fluorinated m-HfO2(-111) at a coverage of 18.3 F atoms nm⁻², surface F atom (bonded to Hf; 0.5 Å below the adsorbate-free surface's top heavy atom) beside intact adsorbed RuO4, adsorbate coverage of 0.76 per nm² by r²SCAN+rVV10 (remark: the surface is metastable, as it has a lower form; a bond of the surface opens) => r(F-Hf) 1.92 Å